compound & system & functional & remark & electric quadrupole interaction constant C_Q(⁶⁷Zn) [MHz] & EFG asymmetry parameter η \\
\hline
amorphous phase of In-Ga-Zn-O with 1:1:4 cation stoichiometry & Zn atom (bonded to 4 O; 3.59 Å from the defect) at interstitial H (charge -1; as H on metal; nearest metals Zn at 1.7 Å, Zn at 1.8 Å, Zn at 2.4 Å, Zn at 2.6 Å and Zn at 2.6 Å) & r²SCAN & such values missed their lab check; a learned potential made the glass; usually not the lowest form at this charge & 16.7 & 0.68 \\